With HSE, we obtain for missing N atom near the interface of a Si3N4 film on Si(111) (5.4 Å into the amorphous Si3N4 from interface 1, at a site bonded to 3 Si) (remark: one site in one model) a net spin moment (charge state +1) of 0.00 μB and a shortest distance across the vacancy, Si-Si (charge state +1) of 2.47 Å.
With HSE06 ΔSCF on r2SCAN+rVV10 geometries, we obtain for a Hf atom (in C6H19HfN3; bonded to 3 N, and to 3 O of the surface) of reacted Hf(NMe2)4 (split into C6H19HfN3 (with H from the slab, on Hf and O) and C2H7N (with H from the slab, with no bond to the surface)) on hydroxylated m-HfO2(-111) with 2.3 terminal OH, 2.3 bridging OH and 2.3 H2O per nm² (coverage 0.76 per nm²) (remark: its lab check passed, but had no case like this; its calibration, in a metal, may not carry over; other products may be lower; less sure for a transition metal in a compound) a core-level Hf 4f7/2 binding energy (from the vacuum level of the adsorbate-free surface, calibrated to one measured line) of 20.81 eV.
With DD-PBE0 on HSE06 geometries, we obtain for C on B's site next to C on B's site in h-BN (P63/mmc) (at the measured lattice, charge +1, spin 1/2, about C2v symmetry, nucleus: B with 3 N at 1.42 to 1.52 Å, 2.49 Å from the atom with the most spin) an isotropic ¹¹B hyperfine coupling a of 1.99 MHz, an axial ¹¹B hyperfine coupling b (A∥ = a + 2b) of -0.31 MHz, a quadrupole coupling eQVzz/h of ¹¹B of 3.48 MHz and a net spin on the atom (in its Voronoi cell) of 0.002 electrons.
Calculations on an O atom (in C12H21O5Ti; bonded to O and C; one of 2 alike) of the adsorbed product of the step O-Ti(C5Me5)(OMe)2* + O3 → O-Ti(OMe)2(C5Me5O3)* (earlier: Ti(C5Me5)(OMe)3 binds at O-H and loses OMe as MeOH) on α-cristobalite SiO2(101) with 4.9 single silanols per nm² (coverage 0.61 per nm²) with HSE06 ΔSCF on r2SCAN+rVV10 geometries (remark: its lab check passed, but had no case like this; the product may have lower forms; less sure, as electrons probably drifted into a level that the hole pulls down) yield a core-level O 1s binding energy (from the vacuum level of the adsorbate-free surface, calibrated to one measured line) of 538.97 eV and a core-level O 1s binding-energy shift (relative to the substrate's own line) of 1.02 eV.
With HSE, we obtain for Ge dangling bond with two Ge and one O back bonds near the Ge(001)/GeO2 interface (0.9 Å into the Ge from interface 1, total charge -1, reaction: Ge-H → bare Ge + H in a nearby bond) (remark: one path at one site in one model; more than one step, with one saddle converged; a carrier stays in the bands, so the reacting atoms have another charge; not checked against measurements) a forward barrier of 2.00 eV and a reverse barrier of 0.66 eV.
With LDA, we obtain for wurtzite-type AlN with magnesium substituted on 8.33% and germanium on 8.33% of the cation sites (stress-free, one quasi-random Al40Mg4Ge4N48 cell, lowest unconstrained path found for polarization reversal in 48 formula units) (remark: not checked against measurements) a switching barrier of 88.7 meV per formula unit.
With r2SCAN+rVV10//rev-vdW-DF2, we obtain for the process that consumes MoF5(g) and 5 Al(CH3)3(g) and evolves 5 Al(CH3)2F(g) and 5/2 C2H6(g) per atom of solid molybdenum deposited (remark: this method missed its lab check, putting depositions too far uphill) an electronic reaction energy of -8.00 eV, a reaction free energy with each gas at 1 bar (200 °C) of -8.28 eV, a reaction free energy with each gas at 1 bar (300 °C) of -8.39 eV and a reaction free energy with each gas at 1 bar (400 °C) of -8.48 eV.
Calculations on interstitial N in zinc-blende GeSi (F-43m) (ordered model, charge +1, no free-carrier scattering, 1e20 defects/cm³, 300 K, relaxation-time approximation) with PBEsol (partly with r2SCAN force constants) + T-matrix and Boltzmann transport (remark: the same calculation in r2SCAN missed its lab check on dopants that give free carriers; rough, as its electronic state depends on the k-points; the real, disordered material conducts heat much less well; rough, as an atom is too loosely held to be harmonic; the force constants are rough) yield a phonon frequency (below which 50% of the heat is carried) of 1.8 THz and a phonon mean free path (below which 50% of the heat is carried) of 160 nm.
With rev-vdW-DF2, we obtain for Pb on Mo's site in free-standing monolayer 2H-MoS2 (remark: such values missed their lab check) a transition level above valence band (-1/-2) of 1.82 eV, a transition level below conduction band (-1/-2) of -0.09 eV and a transition level relative to the vacuum level (-1/-2) of -4.34 eV.
With HSE06 on r2SCAN geometries, we obtain for the F-43m phase of InP with Pb-for-In substitution at 6.25% of the In positions (doping level 1.2×10²¹ cm⁻³) (periodically arranged neutral impurities, cell dimensions from r2SCAN+rVV10 for the undoped crystal, no spin-orbit interaction) (remark: not checked against measurements) a theoretical band gap of the undoped host of 1.389 eV.
Calculations on an H atom (neighbours In at 1.80 Å (which has 5 O), In at 2.00 Å (5 O); nearest O at 2.44 and 2.53 Å) at an O vacancy holding two H (charge 0; as two H on metals; the missing O was bonded to 3 In; nearest metals In at 2.0 Å, In at 2.3 Å, In at 2.5 Å, Zn at 2.9 Å and In at 3.4 Å) in indium zinc oxide (amorphous, 5 In per 1 Zn) with HSE06 on r2SCAN geometries (remark: such values missed their lab check, which had only other elements; a learned potential made the glass) yield a quadrupole coupling C_Q of ²H of 0.073 MHz and a field-gradient asymmetry η of 0.09.
With r²SCAN, we obtain for Be on Al's site next to a vacancy of N in wurtzite AlN (P63mc) (charge +1, Cs symmetry) a mean distance from Be to 3 N neighbours (for the defect's Be) of 1.709 Å and a net spin moment of 1 μB.